We ran LAK on ZrN (zirconium(III) nitride) (space group P63/mmc, No. 194) (+0.8% biaxial strain in the (0001) plane) and found that its average DOS within approximately ±0.4 eV of the Fermi level is 0.242 states/eV per atom.
When the (11-20) surface of InScNBi (space group P3m1) (5.3 Å film) is calculated with PW91 (remark: doubtful: the cells may differ in a second way, such as a distortion that only some of them made, so their differences needn't come from the stated change), the average DOS within approximately ±0.2 eV of the Fermi level is 0.289 states/eV per atom.
We ran MACE-MPA-0 (machine-learned potential) on Si_P in hexagonal trilithium phosphide (space group P63/mmc, No. 194) (biaxial ε∥ = +2% on (0001), doping level 1/18) and found that its substitution energy is 2.27 eV.
When the (10-10) surface plane of LuS (lutetium monosulfide) (space group P63/mmc, No. 194) (12.5 Å thick film) is calculated with PBEsol, the total DOS at the Fermi energy is 0.765 states/eV per atom.